Computed values

Compound & Space group & Method & Wavelength of the dip in R(λ) [nm] & Reflectance at the dip minimum [%] \\
\hline
YTiPd$_{6}$ & P4/mmm & r2SCAN & 500 & 52 \\
BaMgAg$_{2}$In$_{2}$ & P-3m1 & r2SCAN & 570 & 47 \\
Ba$_{6}$AgAu$_{5}$ & Immm & r2SCAN & 400 & 14 \\
WRuPd & Cmcm & r2SCAN & 460 & 58 \\